MgMn$_{2}$V$_{2}$O$_{8}$ [Amm2] by r2SCAN+U shifted to the HSE06 gap → long-wavelength index of refraction 2.08, ε$_{∞}$ 4.33, refractive index at 589 nm 2.17, optical anisotropy Δn in the long-wavelength limit 0.076, Δn at 589 nm 0.102, Abbe number 15
Ba$_{2}$Se$_{3}$ [Cmc2$_{1}$] by r2SCAN+rVV10 shifted to the HSE06 gap → long-wavelength index of refraction 2.67, ε$_{∞}$ 7.14, refractive index at 589 nm 3.52, optical anisotropy Δn in the long-wavelength limit 1.055, Δn at 589 nm 2.637, photon energy hν at the 1 per micron onset of direct absorption 2.21 eV
potassium plumbate (K$_{2}$PbO$_{3}$) [Pnma] by r2SCAN shifted to the HSE06 gap → long-wavelength index of refraction 1.88, ε$_{∞}$ 3.53, refractive index at 589 nm 1.97, optical anisotropy Δn in the long-wavelength limit 0.084, Δn at 589 nm 0.113, photon energy hν at the 1 per micron onset of direct absorption 2.80 eV
Na$_{6}$BaO$_{4}$ [P4$_{2}$/nmc] by r2SCAN shifted to the HSE06 gap → long-wavelength index of refraction 1.71, ε$_{∞}$ 2.93, refractive index at 589 nm 1.77, optical anisotropy Δn in the long-wavelength limit 0.024, Δn at 589 nm 0.027, Abbe number 17
RbAg$_{2}$AsS$_{4}$ [I$\bar{4}$2m] by r2SCAN+rVV10 shifted to the HSE06 gap → long-wavelength index of refraction 2.40, ε$_{∞}$ 5.74, refractive index at 589 nm 2.58, optical anisotropy Δn in the long-wavelength limit 0.174, Δn at 589 nm 0.214, photon energy hν at the 1 per micron onset of direct absorption 2.75 eV
OsOF$_{3}$ [P2$_{1}$2$_{1}$2$_{1}$] by r2SCAN shifted to the HSE06 gap → long-wavelength index of refraction 2.69, ε$_{∞}$ 7.23, refractive index at 589 nm 3.46, optical anisotropy Δn in the long-wavelength limit 1.027, Δn at 589 nm 2.069, photon energy hν at the 1 per micron onset of direct absorption 2.20 eV
magnesium aluminate (MgAl$_{2}$O$_{4}$) [Cm] by r2SCAN shifted to the HSE06 gap → long-wavelength index of refraction 1.67, ε$_{∞}$ 2.80, refractive index at 589 nm 1.68, optical anisotropy Δn in the long-wavelength limit 0.001, Δn at 589 nm 0.001, Abbe number 77; vs experiment: MgAl2O4 (Fd-3m): electronic permittivity 3 (from n squared); MgAl2O4 (spinel, Fd-3m): refractive index 1.718 (at 589 nm)
V$_{2}$O$_{3}$F [Imma] by r2SCAN+U shifted to the HSE06 gap → long-wavelength index of refraction 2.52, ε$_{∞}$ 6.33, refractive index at 589 nm 3.21, optical anisotropy Δn in the long-wavelength limit 0.324, Δn at 589 nm 0.399, photon energy hν at the 1 per micron onset of direct absorption 1.92 eV